| Compound | Symmetry | Case | Method | Remark | Result |
|---|---|---|---|---|---|
| (11-20)-oriented In2NP surface | P3m1 | thickness t = 5.7 Å | PBEsol | - | surface energy σ 0.65 J m-2 |
| dhcp Al | - | neutral native aluminum interstitial, 36 atoms/cell | PBEsol | - | electronic DOS in a window of about ±0.4 eV centered on the Fermi energy 0.396 states/eV per atom |
| CsCl-type RuSi | Pm-3m | neutral silicon monovacancy, 32 atoms/cell | r2SCAN | doubtful | electronic DOS in a window of about ±0.4 eV centered on the Fermi energy 0.242 states/eV per atom |
| CrW | Pm-3m | - | LDA | doubtful: it includes the strain energy of another functional's geometry | mixing enthalpy (reference states: Cr and W, both in space group Im-3m) 32.84 meV atom⁻¹ |
| Ga2TeSe | P63mc | - | r²SCAN+D3(BJ) | doubtful | electron band mass 0.30 m_0 |
| Sb2SSeTe | R3m | 2D sheet, number of layers: 1 | PBE+D3 | doubtful | EA 4.46 eV |
| PbFe2ZrO6 | R3 | neutral iron monovacancy (site 2 of 2), 30-atom cell, μi = μi(pure element) | PBE | not the ground state; doubtful | ΔEf 1.75 eV |
| InScO3 | C2/m | - | PBE | doubtful: it includes the strain energy of another functional's geometry | heat of formation -2.44 eV per atom |
| Zr2Sn2S5Se3 | - | 2D sheet | PBE | doubtful | WF 6.01 eV |
| AuTlSe2 | I-4m2 | - | r²SCAN+rVV10 | doubtful: it includes the strain energy of another functional's geometry | heat of formation -0.01 eV per atom |
| (11-20)-oriented InGaZnO4 surface | R3m | thickness t = 4.9 Å | LDA | - | surface energy σ 1.43 J m-2 |
| TaWMo | - | slab model of the (100) surface, approximately 8 Å thick, indexed in the ordered unit cell, with Ti on the outermost Mo sites | PBEsol | - | electronic DOS in a window of about ±0.2 eV centered on the Fermi energy 1.010 states/eV per atom |
| (11-20)-oriented Sn2GeSi surface | R3m | d_slab = 8.6 Å, hydrogen termination | HSEsol | - | calculated smallest valence-to-conduction band gap at the same k-point 1.649 eV |
| FePTe3 | C2/m | 2D sheet, 2-layer stack | optB86b-vdW | doubtful | calculated E_gap 0.00 eV |
| Li2AgPd | Fm-3m | - | PET-OMat-S (machine-learned potential) | - | volume per atom 14.4 Å3/atom |
| (110)-oriented LiRh2As surface | Fm-3m | thickness t = 8.3 Å | PBEsol | - | electronic DOS in a window of about ±0.2 eV centered on the Fermi energy 0.527 states/eV per atom |
| Hf5Zr | P-6m2 | hafnium-site scandium (site 2 of 3), 1 in every 20 substituted | r2SCAN | doubtful: it includes the strain energy of another functional's geometry | substitutional energy -0.13 eV |
| (110)-oriented NbP surface | I4_1md | thickness t = 7.1 Å | PBEsol | doubtful: it includes the strain energy of another functional's geometry | surface energy σ 2.50 J m-2 |
| SnZnSeTe | R3m | (11-20) surface, 8.1 Å film | PBEsol | - | ionization potential (IP) 4.74 eV |
| (11-20)-oriented TaN surface | P-6m2 | thickness t = 5.8 Å | LDA | - | surface energy σ 3.57 J m-2 |
| ZnAl6 | R-3m | neutral aluminum monovacancy (site 2 of 3), 28 atoms/cell | LDA | - | electronic DOS in a window of about ±0.4 eV centered on the Fermi energy 0.404 states/eV per atom |
| Zn2Ni2TiSiO8 | Imm2 | - | r²SCAN+rVV10 | - | magnetic moment 0.29 Bohr magnetons per atom |
| delafossite CuAlO2 | R-3m | aluminum-site zinc, +0.8% (0001) epitaxial strain, dopant fraction 1/7 | PBEsol | - | maximum spin magnetic moment on a single atom 0.118 μ_B |
| InGaAlAs3 | P3m1 | - | PET-OMAD-S (machine-learned potential) | without LO-TO splitting | ω_max(Γ) 352 1/cm |